Simulation summary

[RPBE//r²SCAN+rVV10] otherwise clean AlSb(110), reaction C2H5* + H* → C2H6(g) (recombinative desorption) at two top atoms that face each other across a trough (Al-C2H5 and Sb-H), 1.61 nm² cell (remark: r2SCAN+rVV10 missed its lab check on barriers): activation barrier = 0.99 eV, reverse barrier (from the adsorbed products) = 1.87 eV
[optB88-vdW on rev-vdW-DF2 geometries] unmodified HfO2(001) in the monoclinic phase, ordered monolayer of the thiol C6H5F9S (R-SH → RS* + H*, R = 1H,1H,2H,2H-perfluorohexyl, H* on a surface anion), grafting density 1.9 molecules/nm², 1 per simulation cell (remark: not checked against measurements; the surface may rebuild to a lower form; includes a rearrangement of the surface): reaction energy per molecule (from the uncoated surface and the gas, negative if favourable) = -2.50 eV
[DD-RSH-CAM] luzonite Ga0.75Al0.25As, Hf on the Ga site, atomically ordered alloy (remark: this method missed its lab check on levels): zero phonon line (hole capture at charge 0) = 1.40 eV, relaxation energy (hole capture at charge 0) = 0.08 eV, emission peak if radiative (hole capture at charge 0) = 1.31 eV, emission width at 300 K (hole capture at charge 0) = 0.16 eV
[r²SCAN on rescaled PBEsol geometries] Co (cobalt metal) in Fm-3m, freestanding [111]-oriented nanowire, 0.83 nm in diameter,, 31 atoms per period (remark: this method missed its lab check on elements' work functions): work function = 4.18 eV
[G₀W₀@r²SCAN + r²SCAN relaxation energies] magnesium aluminum oxide spinel, Au on the Mg site (remark: spin-orbit coupling matters here, and is left out; less sure for a partly filled d or f shell; the host's gap may be too narrow; a doubtful quasiparticle; not converged with the cell's size; not checked against measurements): transition level above valence band (+2/+1) = 1.72 eV
[r²SCAN ΔSCF on r²SCAN+rVV10 geometries] clean (111) surface of copper, C atom (bonded to 2 H, C and Ru) of intact adsorbed RuCpEt(CO)2, areal coverage of 1.14 per square nanometer (remark: not checked against measurements): core-level C 1s binding-energy shift (relative to C bonded to 2 H, C and Ru in gaseous RuCpEt(CO)2, after adding the adsorbate-free surface's work function) = -0.50 eV, initial-state part of the C 1s shift (relative to C bonded to 2 H, C and Ru in gaseous RuCpEt(CO)2, after adding the adsorbate-free surface's work function) = 1.38 eV, final-state (screening) part of the C 1s shift (relative to C bonded to 2 H, C and Ru in gaseous RuCpEt(CO)2, after adding the adsorbate-free surface's work function) = -1.88 eV
[r²SCAN+rVV10] a single Sn adatom at a B step (with a triangular microfacet) of Ag(111) (remark: this method missed its lab check on barriers; the adatom is metastable, as it's lower once it enters or rearranges the surface): hopping barrier on the upper terrace = 0.029 eV, hopping barrier along the step's foot = 0.344 eV, barrier for descending the step by a hop, from its upper edge = 0.556 eV, Ehrlich-Schwoebel barrier by a hop (descent saddle less terrace saddle) = 0.536 eV, barrier for descending the step by exchange, from its upper edge = 0.000 eV, Ehrlich-Schwoebel barrier by exchange (descent saddle less terrace saddle) = -0.020 eV
[rev-vdW-DF2] one Rh atom filling a monovacancy 2.5 Å beneath the Mo(111) surface: height of Rh above the clean surface's top atoms = -2.53 Å, displacement of Rh from the lattice site = 0.08 Å, distance from Rh to the nearest Mo = 2.59 Å, Bader charge of Rh = -0.79 e, largest displacement of a host atom = 0.06 Å